Q: What does DFT-PBEsol give for the band of the umbrella of CH3 bonded to Si (3 modes per cell) at the reacting site before the step O-SiMe3* + SiH2(NEt2)2 → O-SiH2(NEt2)* + SiMe3(NEt2) (earlier: SiMe3(NMe2) binds at O-H and loses NMe2 as HNMe2) on α-cristobalite SiO2(101) with 4.9 single silanols per nm² (1.6 nm² cell) (remark: not checked against measurements)?
A: The out-of-plane IR intensity per cell is 21 km/mol.